- Ga3AlAs2Sb2 (P3m1), -3% biaxial strain in the (11-20) plane: DFT-LDA E_strain 18.39 meV per atom, average of the two in-plane principal stresses (tension taken as positive) -4.016 GPa
- La4S2TeSeH4 (C2/m), +0.8% biaxial strain in the (001) plane: mBEEF E_strain 0.964 meV per atom, average of the two in-plane principal stresses (tension taken as positive) 1.167 GPa
- Ga4BAs5 (I-4m2), -1% uniaxial strain along [100]: GGA-PBEsol E_strain 0.839 meV per atom, uniaxial stress σ (positive in tension) -1.311 GPa
- LaCoH6 (R-3m), -1.5% biaxial strain in the (0001) plane, other dimensions held: DFT-LDA E_strain 2.460 meV per atom, average of the two in-plane principal stresses (tension taken as positive) -3.453 GPa
- β-Sn, -0.5% uniaxial strain along [001]: GFN1-xTB (tight binding) E_strain 0.692 meV per atom, uniaxial stress σ (positive in tension) -1.564 GPa
- Be2Zn3CdSe2Te4 (C2), +2% uniaxial strain along [100], other dimensions held: GGA-PBEsol E_strain 2.430 meV per atom, uniaxial stress σ (positive in tension) 1.552 GPa
- monoclinic AlNbO4 (C2/m), +2% biaxial strain in the (001) plane: PET-MAD-S 1.6+D3(BJ) (machine-learned potential) E_strain 10.89 meV per atom, average of the two in-plane principal stresses (tension taken as positive) 7.198 GPa
- Ge2Si (Imm2), -4.5% uniaxial strain along [001], other dimensions held: r²SCAN E_strain 20.66 meV per atom, uniaxial stress σ (positive in tension) -6.690 GPa
- chalcopyrite CdSnP2 (I-42d), +2.25% shear strain between [001] and [100]: GGA-PBEsol E_strain 1.623 meV per atom, shear component of the stress tensor 0.923 GPa
- GaAl4N2P3 (I-4m2), -1.2% biaxial strain in the (001) plane: GGA-PBEsol E_strain 2.146 meV per atom, average of the two in-plane principal stresses (tension taken as positive) -1.861 GPa
- A15 Cr3Si, -2.4% biaxial strain in the (001) plane: PET-OMat-S (machine-learned potential) E_strain 22.41 meV per atom, average of the two in-plane principal stresses (tension taken as positive) -13.71 GPa
- Zn4SSe2Te (I-42m), -1% uniaxial strain along [001]: GGA-PBEsol E_strain 0.342 meV per atom, uniaxial stress σ (positive in tension) -0.475 GPa
- NbP2 (C2/m), +1% biaxial strain in the (001) plane: PET-OMat-S (machine-learned potential) E_strain 2.467 meV per atom, average of the two in-plane principal stresses (tension taken as positive) 2.279 GPa
- AgCuAl2Te4 (I-4), +2% biaxial strain in the (100) plane: r²SCAN+rVV10+SOC E_strain 4.300 meV per atom, average of the two in-plane principal stresses (tension taken as positive) 1.183 GPa
- L12 PtNi3, +1.5% biaxial strain in the (001) plane, other dimensions held: MEAM (force field) E_strain 7.248 meV per atom, average of the two in-plane principal stresses (tension taken as positive) 6.230 GPa
- ZnSe (P3m1), +2% biaxial strain in the (0001) plane: r²SCAN E_strain 7.365 meV per atom, average of the two in-plane principal stresses (tension taken as positive) 2.519 GPa